DFT results

| Formula | Space group | Functional | Result |
|---|---|---|---|
| NaSrInF6 | P312 | PET-MAD-S 1.6 (machine-learned potential) | bulk modulus 53 GPa |
| HfV2S4 | Imma, No. 74 | r2SCAN | calculated smallest direct gap 0.520 eV |
| HfPt2 | I4/mmm, No. 139 | r2SCAN+SOC | formation energy -1.07 eV/atom |
| NiPt3Al8 | Pm-3m | MACE-MPA-0 (machine-learned potential) | longitudinal speed of sound in a polycrystal 4.882 km/s; transverse speed of sound in a polycrystal 2.405 km/s; elastic Debye temperature 313.2 K |